First-principles data

beta-sodium acid sulfate
functional: PBE+D3(BJ)
calculated Eg (direct): 5.929 eV

MoPt₂Ni₃Si₆ [P4mm, no. 99]
functional: PBEsol
mean atomic volume: 12.9 Å³/atom

PtNiSi₂ [Pmc2₁, no. 26], -2.25% biaxial strain in the (001) plane
functional: PBE
mean atomic volume: 13.4 Å³/atom

WMoN₂ [Pmm2, no. 25]
functional: LDA
mean atomic volume: 9.9 Å³/atom

ScBiGa₂O₆ [R3, no. 146], on the lattice of YBiGa2O6
functional: PBE
calculated band-gap energy: 2.55 eV

Al₃BN₄ [P3m1, no. 156], at 4 GPa
functional: GW (G₀W₀@PBE)
calculated Eg (direct): 6.388 eV

YLuO₃ [P3m1, no. 156]
functional: HSE06
calculated band-gap energy: 5.96 eV

MgMnF₄ [Cmmm, no. 65], +3% uniaxial strain along [010], other dimensions held
functional: BLYP+U
largest on-site spin moment: 4.695 μ_B